Simulation summary

When C₂Si₃ (space group Cm, no. 8) (uniaxial strain ε = -3.6% along [100]) is calculated with r²SCAN, the electronic density of states near the Fermi level (within about 0.2 eV) is 0.104 states/eV per atom.

When Co₅Ir₅Ru₂ (space group P3m1, no. 156) (biaxially strained by -0.75% in the (0001) plane) is calculated with PET-OMat-S (machine-learned potential), the average volume per atom is 12.9 Å³/atom.

When Ge₂Se₃Sn₄Te₃ (space group P2/m, no. 10) (at 4 GPa) is calculated with PET-MAD-S 1.6 (machine-learned potential), the average volume per atom is 26.2 Å³/atom.

When BiCl₂PrTe₂ (space group P4mm, no. 99) is calculated with PBE+D3(BJ), the magnetic moment is 0.33 μB per atom.

When zinc-blende InP (space group F4̄3m, no. 216) (uniaxial strain ε = +2% along [111]) is calculated with GW (G₀W₀@PBE), the calculated band gap Eg is 1.14 eV. As measured, unstrained InP (cubic (-43m), F-43m) has a band gap of 1.35 eV.

When monoclinic WO3 (space group P21/c) (-2% uniaxial strain along [010]) is calculated with GGA-PBEsol (remark: doubtful), the orientationally averaged effective hole mass (harmonic average) is 1.829 m₀.

We ran r²SCAN on La₆MgSi (space group P4/mmm, no. 123) and found that its average volume per atom is 31.2 Å³/atom.

When ordered In₀.₅Ga₀.₅P₀.₅As₀.₅ (space group R3m, no. 160) (biaxially strained by +2% in the (0001) plane) is calculated with GGA-PBE, the length of lattice vector a is 4.224 angstrom, the cell parameter along the c axis is 20.09 angstrom, the density is 4.661 g cm⁻³, the average nearest-neighbor distance is 2.479 angstrom, the shortest Ga–neighbor distance in the first coordination shell is 2.386 angstrom and the longest Ga bond length in the first coordination shell is 2.559 angstrom.

When Ge5C3 (space group Amm2) (at 15 GPa) is calculated with GGA-PBEsol, the average volume per atom is 13.0 Å³/atom.

We ran GGA-PBEsol on In2Cu (space group I4/mmm) and found that its electronic density of states near the Fermi level (within about 0.2 eV) is 0.391 states/eV per atom.

We ran GGA-PBEsol on CN₂Nb₆ (space group P3̄1c, no. 163) and found that its heat of formation is -0.95 eV/atom.

When Fe₄N (space group Pm3̄m, no. 221) is calculated with SevenNet-l3i5 (machine-learned potential), the polycrystalline shear modulus in the Voigt-Reuss-Hill approximation is 54.90 GPa, the Hill Young's modulus EH is 159.4 GPa, the elastic tensor component C11 is 649.9 GPa, the elastic tensor component C12 is 498.9 GPa and the elastic tensor component C44 is 44.27 GPa. Experiment gives it a Young's modulus of 159 GPa (γ').

We ran revTPSS on Zr2AgC (space group P63/mmc) (on the lattice of Zr2InC) and found that its electronic density of states near the Fermi level (within about 0.2 eV) is 0.897 states/eV per atom.

When C₂MoTi (space group Pmm2, no. 25) is calculated with GGA-PBEsol, the density is 6.734 g cm⁻³, the average nearest-neighbor distance is 2.161 angstrom, the length of lattice vector a is 2.768 angstrom, the lattice constant b is 2.933 angstrom, the cell parameter along the c axis is 5.097 angstrom and the mean Ti-site bond distance (CN = 6) is 2.215 angstrom.

We ran DFT-LDA on a sheet of C (-0.5% biaxial strain in its plane) and found that its total energy per atom referenced to zero strain is 1.763 meV/atom and its mean in-plane stress (σxx + σyy)/2 (negative in compression) is -2.205 N/m.

We ran GGA-PBE on ordered Li₀.₅Na₀.₅Cl₀.₅Br₀.₅ (space group R3m, no. 160) (+3% biaxial strain parallel to (0001), zero out-of-plane strain) and found that its average nearest-neighbor distance is 2.805 angstrom, its shortest Cl–neighbor distance in the first coordination shell is 2.782 angstrom and its longest Cl bond length in the first coordination shell is 2.860 angstrom.

We ran r²SCAN on ordered W₀.₅Mo₀.₅Ge₀.₇₅Si₁.₂₅ (space group Pm, no. 6) and found that its heat of formation is -0.22 eV/atom.

When As₄CoMn (space group P2/m, no. 10) (biaxially strained by -1% in the (001) plane) is calculated with GGA-PBEsol, the calculated band gap Eg is 0.00 eV.

When Al₂As₆Ga₃In (space group P3m1, no. 156) (biaxially strained by +0.5% in the (112̄0) plane) is calculated with GFN1-xTB (tight binding), the average volume per atom is 23.6 Å³/atom.

When ordered In₀.₅Ga₀.₅Se (space group R3m, no. 160) (under uniaxial strain of +3.6% in the [112̄0] direction, other dimensions fixed) is calculated with PBE+D3(BJ), the total energy per atom referenced to zero strain is 7.164 meV/atom and the tension-positive uniaxial stress is 2.449 GPa.

We ran SCAN on a sheet of CuInSe2 (on the lattice of CuInTe2) and found that its calculated min. direct gap is 0.987 eV.

When ordered YSc₀.₅Ga₀.₅N₂ (space group R3̄m, no. 166) is calculated with r²SCAN, the elastic tensor component C13 is 92.86 GPa, the elastic tensor component C33 is 376.5 GPa and the elastic tensor component C44 is 87.34 GPa.

When HfNbO₆Sr₂ (space group P4/mmm, no. 123) is calculated with MACE-MPA-0 (machine-learned potential), the average volume per atom is 13.9 Å³/atom.

We ran GW (G₀W₀@PBE) on Al₃As₂Sb (space group Imm2, no. 44) and found that its calculated min. direct gap is 1.705 eV.

When MnV₃ (space group Cmmm, no. 65) is calculated with r²SCAN, the electronic density of states near the Fermi level (within about 0.2 eV) is 0.928 states/eV per atom.

When ordered Hg₀.₅Cd₀.₅Te (space group P6₃mc, no. 186) (in the HgZnTe₂ lattice) is calculated with MACE-MPA-0 (machine-learned potential), the lowest zone-center optical phonon frequency (negative if imaginary) is 14.32 1/cm.

When Co₃Rh (space group Pmm2, no. 25) (uniaxial strain ε = +1.5% along [001]) is calculated with GGA-PBE, the calculated band gap Eg is 0.00 eV.

When ordered Ga₁.₅Al₀.₅O₃ (space group Cm, no. 8) (uniaxial strain ε = +0.75% along [001]) is calculated with GGA-PBE, the orientationally averaged effective hole mass (harmonic average) is 3.617 m₀, the total energy per atom referenced to zero strain is 0.382 meV/atom and the tension-positive uniaxial stress is 1.693 GPa.

We ran GGA-PBEsol on CdHg₂Se₄Sn (space group Pmmm, no. 47) (biaxially strained by -3% in the (001) plane) and found that its length of lattice vector a is 3.942 angstrom, its lattice constant b is 5.550 angstrom, its cell parameter along the c axis is 8.347 angstrom, its density is 8.621 g cm⁻³, its average nearest-neighbor distance is 2.775 angstrom and its shortest Se–neighbor distance in the first coordination shell is 2.775 angstrom.

We ran GGA-PBE on AlGaO₃ (space group Cm, no. 8) (at 20 GPa) (remark: doubtful: the result may have an error that comes from the set-up or the analysis) and found that its longest Ga bond length in the first coordination shell is 2.082 angstrom.

We ran GGA-PBE on MnZn4 (space group Im-3m) (-1% uniaxial strain along [001]) (remark: not the ground state) and found that its maximum site-projected spin moment is 2.831 Bohr magnetons, its total energy per atom referenced to zero strain is -0.246 meV/atom and its tension-positive uniaxial stress is 0.081 GPa.

We ran GGA-PBEsol on ScCu2InO4 (space group P2/m) (-4.5% uniaxial strain along [100]) and found that its average volume per atom is 12.9 Å³/atom.